gas-phase dissociative ionization e⁻ + PO(OMe)2 → PO(OMe) + OCH3⁺ (rearranged) + 2 e⁻ | r2SCAN-D4//ωB97X-D3(BJ) (remark: not checked against measurements) | 0 K thermochemical threshold energy: 9.39 eV
gaseous Al(dmae), name: (2-dimethylaminoethoxo)aluminium | PBE0-D3(BJ)//ωB97X-D3(BJ) (remark: not checked against measurements) | vertical IP: 7.05 eV | adiabatic ionization energy: 6.68 eV
monoclinic gallium(III) oxide, interstitial C atom, charge +2, C1 symmetry, local vibrational mode: the 3rd highest of 3 | r²SCAN (remark: may lie within the host's longitudinal optical band) | fractional contribution to the kinetic energy of the mode from one oxygen atom located 1.31 Å from the defect carbon: 0.32 | fractional contribution to the kinetic energy of the mode from one oxygen atom located 1.26 Å from the defect carbon: 0.31 | mode kinetic energy fraction on the defect C: 0.16 | mode KE fraction on one nearby O: 0.08
Ti2AlN (space group P63/mmc), Cu migration by the vacancy mechanism, on Al's site, paired with a vacancy of Al | RPBE on r2SCAN geometries (remark: the same calculation in r2SCAN missed its lab check) | activation energy of diffusion at a fixed vacancy concentration: 0.78 eV
pristine Cu2O(111), ordered monolayer of the alcohol C10H5F17O (R-OH → RO* + H*, R = 1H,1H,2H,2H-perfluorodecyl, H* on a surface anion) | r2SCAN+rVV10 on rev-vdW-DF2 geometries (remark: not checked against measurements; a non-stoichiometric surface may be more stable; a small difference, which magnifies errors; at one density or more, protons moved, so the layer isn't quite the equation's product; at one density or more, includes a rearrangement of the surface; at one density or more, the reference surface relaxed to a lower form) | differential reaction energy per molecule from 1.61 to 2.15 molecules/nm² (negative = favorable): -1.8 eV
adsorbate-free Mo (110) facet, C atom (in C3H9Si; bonded to 3 H and Si) of the adsorbed product of the step SiMe3(NMe2) → SiMe3* + NMe2*, surface concentration Γ = 0.89 nm⁻² | PBEsol ΔSCF on r2SCAN+rVV10 geometries (remark: not checked against measurements; the product may have lower forms) | shift in carbon 1s binding energy, after adding the work function of the surface without adsorbate, from that of C bonded to 3 H and one Si in N,N-dimethyltrimethylsilylamine vapour: -1.05 eV
an interstitial N2 molecule in amorphous Ga-Zn oxide (Ga:Zn = 1:2), charge 0, as an N2 molecule, with N bonded to no metal, and N bonded to no metal | r²SCAN (remark: a learned potential made the glass) | r(N–N): 1.094 Å | highest local vibrational mode frequency of the defect (harmonic, frozen host): 2399 cm-1 | average Bader effective charge of the N in question: -0.03 e
pair of neutral Nb and Hf atoms in vacuum, lowest state found, V(r)/(Z_1Z_2e²/4πε_0r) | scalar-relativistic r2SCAN (remark: not checked against measurements; lacks spin-orbit coupling, which matters here) | screening function of the repulsive pair potential at 1.1 Å: 0.00334 | screening function of the repulsive pair potential at 1.2 Å: 0.00224 | screening function of the repulsive pair potential at 1.3 Å: 0.00147 | screening function of the repulsive pair potential at 1.4 Å: 0.000929 | screening function of the repulsive pair potential at 1.5 Å: 0.000556 | screening function of the repulsive pair potential at 1.6 Å: 0.000305
a-HfO2 with an OH site density of 6.7 sites/nm², reaction O-H* + Hf(OtBu)4 → O-Hf(OtBu)3* + tBuOH (Hf(OtBu)4 = tetrakis(tert-butoxo)hafnium) at a full inhibitor layer of trimethoxy(propyl)silane (bound by Si(nPr)(OMe)3 + H* → SiC5H13O2* + CH4O; 2.5 per nm²), less one molecule per cell,, 1.19 nm² surface unit cell, gas-phase pressure of 10 Pa | transition-state theory on r2SCAN+rVV10 (remark: not checked against measurements; crowded by its periodic images; from a constrained structure, not a true saddle; one patch of a glass that a learned potential made; the top may be a constrained point on the way into the layer; with estimated vibrations) | Arrhenius Ea of the reaction from the adsorbed state at 250 °C: 1.09 eV | lg(A/s⁻¹) for the forward reaction of the adsorbed reactant, T = 250 °C: 8.8 | common logarithm of the forward reaction rate coefficient (per second, from the adsorbed state) at 250 °C: -1.7
α-cristobalite SiO2(101) with 4.9 single silanols per nm², then modified (added HCl: 3.7 per nm²), recoil ejection of HCl from the surface, kick along the outward normal to the group HCl as a whole, which has no covalent bonds to the surface and whose Cl is outermost, 1.63 nm² cell at 0 K, one trajectory after a recoil of 0.7592 eV | r2SCAN molecular dynamics | HCl displacement along the outward normal at t = 26.8 fs: 0.520 Å | HCl displacement along the outward normal at t = 55.3 fs: 1.02 Å | HCl displacement along the outward normal at t = 86.8 fs: 1.51 Å | HCl displacement along the outward normal at t = 124.3 fs: 2 Å | HCl displacement along the outward normal at t = 169.3 fs: 2.51 Å | HCl displacement along the outward normal at t = 221.8 fs: 3 Å
gas-phase reaction Hf(N(CH3)2)3Cp + Si(OH)(NH2)3 → Hf(OSi(NH2)3)(N(CH3)2)3 + CpH, second reactant: a molecular model of a silanol on nitride; surface modeled: silicon nitride | ωB97X-D3(BJ) | H–C internuclear separation for the new bond in the second-listed product: 1.11 Å | BO_Mayer(H–C) of the new bond in product 2: 0.92
Nb substituting for one Si atom at a depth of 3.0 Å in Si-terminated NiSi2(111) | r2SCAN+rVV10 on rescaled rev-vdW-DF2 geometries (remark: the same calculation in rev-vdW-DF2 missed its lab check on pure metals) | reaction energy ΔE for host + Nb(s) → Nb-substituted host + Si(s): 0.63 eV | energy change on moving the impurity to this site from an equivalent site 4.6 Å below the surface: -0.24 eV
PH(a) → H(a) + P(a) dissociation step on the Rh(211) facet | harmonic transition-state theory on optB88-vdW//rev-vdW-DF2 (remark: the same calculation in rev-vdW-DF2 missed its lab check on barriers) | log10 of the forward rate constant in s⁻¹ at 200 °C: 11.7 | log10 of the forward rate constant in s⁻¹ at 300 °C: 11.9 | log10 of the forward rate constant in s⁻¹ at 400 °C: 12.1 | log10 of the reverse rate constant in s⁻¹ at 300 °C, per site at unit coverages: 6.5
gaseous H2CN, name: methaniminyl radical | ωB97X-D3(BJ) | ZPE: 0.694 eV
SiI(ads) on CoSi2(111) with Si termination | rev-vdW-DF2 (remark: this method missed its lab check) | E_form (ref. SiH4(g), HI(g), H2(g)): -1.53 eV
gaseous AgCl(PMe3)⁺, doublet, cation of: chloro(trimethylphosphine)silver | ωB97X-D3(BJ) | ZPE: 3.163 eV
amorphous oxide with a metal composition of In:Ga:Zn = 2:1:2, O atom (bonded to 2 In, 1 Ga and 1 Zn; to 2 In and 2 Zn without the defect; 3.59 Å from the defect) at interstitial H (charge +1; as a hydroxyl; nearest metals Ga at 2.3 Å, Zn at 2.4 Å, Ga at 2.5 Å, Ga at 2.9 Å and In at 3.3 Å) | r²SCAN (remark: not checked against measurements; a learned potential made the glass; includes a lasting rearrangement of the glass; without the cell's charged background, about 0.2 eV higher per unit of positive charge; with the core hole its sign may differ) | O 1s binding energy shift without final-state effects, relative to the O average in the defect-free film: 0.11 eV | ΔEB(O 1s, initial state) with respect to the same site in the defect-free cell: 0.38 eV
amorphous oxide with a metal composition of In:Ga:Zn = 1:3:2, Ga atom (bonded to 4 O; 3.47 Å from the defect) at an O vacancy holding two H (charge 0; as two H on metals; the missing O was bonded to 2 In, 1 Ga and 1 Zn; nearest metals In at 1.6 Å, Ga at 1.8 Å, Zn at 2.7 Å, In at 3.3 Å and Ga at 3.8 Å) | HSE06 on r2SCAN geometries (remark: such values missed their lab check; a learned potential made the glass; the structure isn't a minimum in HSE06; includes a lasting rearrangement of the glass; the sign means little, as η is near 1) | ⁷¹Ga quadrupole coupling constant (C_Q): -11.7 MHz
gaseous TaCl2Br2⁻, triplet, anion of: dibromodichlorotantalum | ωB97X-D3(BJ) | distance from central Ta to ligand Cl: 2.365 Å | distance from central Ta to ligand Br: 2.515 Å | ∠Br–Ta–Br: 108 deg | smallest bromine–tantalum–chlorine angle: 109 deg | largest angle subtended at Ta by Br and Cl: 110 deg | ∠Cl–Ta–Cl: 111 deg
near-surface H diffusion into the Si-terminated C54-TiSi2(111) slab, axes a < b < c, 1.5 H atoms/nm², from its most stable site on the surface to that up to 2.15 Å deep, no tunneling | rev-vdW-DF2 + harmonic transition-state theory (remark: not checked against measurements; the clean surface is partly reconstructed) | log10 of the rate coefficient in 1/s at 200 °C: 5.4 | log10 of the rate coefficient in 1/s at 300 °C: 6.7 | log10 of the rate coefficient in 1/s at 400 °C: 7.7
(2×1) Si(001) with H termination everywhere else, band of the symmetric Si-H stretch of SiH3 bonded to Si (one mode per cell) at the reacting site after the step Si2H6(g) → Si2H5* + H* (at the two atoms of one dimer (bare Si and bare Ge)), cell area 2.4 nm² | r2SCAN+rVV10 (remark: the product may have lower forms) | harmonic wavenumber: 2199 cm-1 | 0→1 transition wavenumber (Morse oscillator estimate): 2122 cm-1 | harmonic frequency ω of the deuterated analog (D for H): 1566 cm-1
a-InGaZnO4 obtained at a quenching rate of 3 K ps⁻¹, Ga atom (bonded to 4 O; 3.06 Å from the defect) at interstitial H (charge -1; as a hydroxyl; nearest metals Zn at 2.5 Å, Ga at 2.7 Å, Ga at 2.8 Å, Zn at 2.8 Å and In at 2.9 Å) | LAK on r2SCAN geometries (remark: such values missed their lab check; a learned potential made the glass; metals trap two of the electrons, and in HSE06 such forms are almost never as stable as charge +1; the sign means little, as η is near 1) | ⁷¹Ga quadrupole coupling constant (C_Q): -15.1 MHz
ruthenium aluminide (space group Pm-3m), unsupported 1.04-nm-thick nanosheet with (100) faces, made, conduction along [010] at 300 K, ordered array of 5.6 nitrogen adatoms per nm² on the upper face of 7 atomic layers ending in aluminum on both sides | PBEsol on rescaled r2SCAN geometries (remark: not checked against measurements) | ballistic conductance divided by width (Gb/W): 7.97 G₀/nm | area-normalized ballistic conductance: 0.593 ×10¹⁵ S/m² | bulk-normalized ballistic conductance per area: 0.463 | CRTA conductivity divided by the bulk value at identical τ: 0.473 | ballistic conductance normalized to the clean-film value in the same crystallographic direction: 0.735
gas-phase dissociation GeMe2(CF3) → GeMe2 + CF3 | ωB97M-V//ωB97X-D3(BJ) (remark: not checked against measurements; a structure keeps a stray imaginary mode) | dissociation energy at 0 K: 2.13 eV
Si2N2O on Si(001), Si dangling bond (backed by three Si, a centre of the Pb family) near the interface, 0.8 Å into the Si from interface 1, total charge 0, reaction: Si-H + H2O → Si-OH + H2 | HISS (remark: one path at one site in one model; the bonds that change differ from those named; not checked against measurements) | E(initial) w.r.t. isolated passivated site (q = 0) + gas-phase H2O: 0.14 eV | energy of the transition state with respect to a lone neutral passivated site and a free H2O molecule: 2.41 eV | final-state energy relative to the isolated neutral passivated site and gas-phase H2O: 0.01 eV
loss of OAc from gas-phase TaCl4(OAc)⁺ to form TaCl4⁺ | ωB97M-V//ωB97X-D3(BJ) (remark: not checked against measurements) | reaction energy for dissociation at 0 K: 1.58 eV
a-Al2O3 with an OH site density of 7.2 sites/nm², reaction [C5H7O2]* + Ru(EtCp)2 → EtCp* + [C5H7O2]Ru(EtCp)* (Ru(EtCp)2 = bis(ethylcyclopentadienyl)ruthenium) at a full inhibitor layer of acetylacetone (enol) (bound by Hacac + OH* → C5H7O2* + H2O; 3.6 per nm²), 1.11 nm² surface unit cell, gas-phase pressure of 10 Pa | transition-state theory on rev-vdW-DF2//r2SCAN+rVV10 (remark: not checked against measurements; a surface atom is drawn up, over an unknown barrier; crowded by its periodic images; from a constrained structure, not a true saddle; one patch of a glass that a learned potential made; the slab has a lower form; with estimated vibrations) | Arrhenius Ea of the reaction from the adsorbed state at 250 °C: 4.08 eV | common logarithm of the forward reaction rate coefficient (per second, from the adsorbed state) at 250 °C: -27.4
amorphous In-Ga-Zn oxide (In:Ga:Zn = 3:1:1), O atom (bonded to 3 In and 1 Ga; 2.66 Å from the defect) at an O vacancy (charge 0; the missing O was bonded to 3 In; nearest metals In at 1.7 Å, In at 1.8 Å, In at 2.2 Å, In at 3.2 Å and Ga at 3.6 Å) | r²SCAN (remark: such values missed their lab check; a learned potential made the glass) | ¹⁷O quadrupolar coupling constant C_Q: 2.58 MHz | asymmetry parameter of the nuclear quadrupole interaction: 0.48
gaseous SiF3(OSiH3), name: trifluoro(siloxy)silane | ωB97X-D3(BJ) | Hirshfeld charge of the central Si atom: 0.66 e | q_Hirshfeld per F atom: -0.18 e | Hirshfeld charge on the siloxo ligand: -0.12 e
pair of neutral C and Ti atoms in vacuum, zero of energy at infinitely separated atoms, lowest electronic state obtained | scalar-relativistic Hartree-Fock (remark: not checked against measurements) | E_int at R = 0.35 Å: 848.7 eV | E_int at R = 0.4 Å: 613.3 eV | E_int at R = 0.45 Å: 457.7 eV | E_int at R = 0.5 Å: 346.8 eV | E_int at R = 0.6 Å: 197.0 eV | E_int at R = 0.7 Å: 110.0 eV
first transition state in the aqueous cleavage of the Si-C bond of SiF3-CH3 (a cluster model of a low-k organosilicate) by acid hydrolysis with H3O⁺, 3 further explicit waters, etchant at 1 mol/L, associative path; at this point: Si-O forms and H transfer | ωB97M-V/SMD//B3LYP-D4 | WBI of the Si–C bond to the leaving group: 0.79 | IAO charge on the central Si atom: 1.95 e | intrinsic atomic orbital (IAO) charge of the departing carbon: -0.95 e | WBI of the forming Si–O bond: 0.45
amorphous oxide with a metal composition of In:Ga:Zn = 1:2:1, O atom (of a hydroxyl; neighbours Ga at 2.05 Å (which has 5 O), Ga at 2.20 Å (4 O), In at 2.40 Å (7 O); H at 0.984 Å; 0.98 Å from the defect) at interstitial H (charge -1; as a hydroxyl; nearest metals Ga at 2.5 Å, Ga at 2.6 Å, Ga at 2.6 Å, Ga at 2.6 Å and In at 2.6 Å) | r²SCAN (remark: such values missed their lab check; a learned potential made the glass; metals trap two of the electrons, and in HSE06 such forms are almost never as stable as charge +1; the sign means little, as η is near 1) | ¹⁷O quadrupolar coupling constant C_Q: 4.59 MHz | asymmetry parameter of the nuclear quadrupole interaction: 0.94